Calculated properties

[PBE+D3(BJ)] rhombohedral ordered In0.5Ga0.5S (space group R3m, #160), ultrathin sheet, 4 layers thick (remark: doubtful): CBM depth below vacuum = 5.35 eV